orthorhombic Al$_{2}$LiO$_{2}$N (Pmc2$_{1}$, no. 26); r2SCAN+rVV10; ΔE$_{f}$ -2.54 eV per atom